First-principles data

Crystal	Space group	Case	Functional	Result	lab value
Na2In2Sb7As	P21/m	-	HSEsol	atomic volume 30.7 Å³ per atom	-
K2NaSbSeS3	P21	-	r2SCAN+rVV10, for one domain at 0 K	abs(d33) 0.0 pC/N	-
RhP2	Pbca	-	r²SCAN	ρ 6.09 g/cc; E_compound − E_competing phases 22 meV per atom; cohesive energy of the solid 4.79 eV/atom	RhP2 (arsenopyrite, P21/c): density = 6.12 g/cm³ (298 K)
Ca3LaIr	P4/mmm	-	r²SCAN	calculated energy band gap 0.00 eV	-
InGeSe	P-3m1	-	HSE06+D3	ρ 5.63 g/cc; E_compound − E_competing phases 223 meV per atom	-
Bi2CdTe4	R-3m	temperature: 600, bands: hse06	Boltzmann transport with scattering in proportion to the density of states (r2SCAN's bands fitted to HSE06's, with spin-orbit coupling)	undoped Seebeck coefficient at 600 K (scattering rate proportional to the DOS) -158 μV/K	-
chalcopyrite ZnGeAs2	I-42d	temperature: 300	r2SCAN+rVV10	κph ∥ c (300 K, BTE, r2SCAN) 21.14 W m-1 K-1; isotope effect P = κ_pure/κ_nat − 1 on the lattice thermal conductivity at room temperature in vdW-corrected r2SCAN 2.9 %	thermal conductivity = 0.11 W/(cm K) (300 K)
AgTaTeO6	Imma	-	r²SCAN	ρ 6.27 g/cc; E_compound − E_competing phases 2 meV per atom; cohesive energy of the solid 5.02 eV/atom	-
LiMnF3	C2/m	temperature: 300	Boltzmann equation in PET-OMat, on a structure that the potential relaxed and DFT didn't	orientationally averaged κph at room temperature from the BTE with MLIP force constants 4.10 W m-1 K-1; phonon thermal conductivity in the direction of highest conductivity at room temperature from Boltzmann transport calculations with an ML potential 6.00 W m-1 K-1; lattice contribution to the thermal conductivity at room temperature, minimized over direction (Boltzmann equation, ML interatomic potential) 2.72 W m-1 K-1; max/min LTC anisotropy at room temperature (MLIP-BTE) 2.21; average isotopically pure lattice thermal conductivity at room temperature (BTE, machine-learning potential) 4.11 W m-1 K-1; avg. phonon linewidth/frequency (300 K, BTE, ML potential) 3.56 %	-
strontium carbodiimide (SrCN2)	Pnma	-	r2SCAN+rVV10	formation energy -1.01 eV/atom	SrCN2 (phase not stated): formation enthalpy = -72.5 kcal/mol (298 K)
Sr2Pt2Ag	Immm	-	anisotropic Eliashberg theory in r2SCAN	superconducting transition temperature from anisotropic Eliashberg theory with the r2SCAN functional 0.0 K	-
Ga7BN8	Cm	-	r²SCAN	formation energy -0.61 eV/atom	-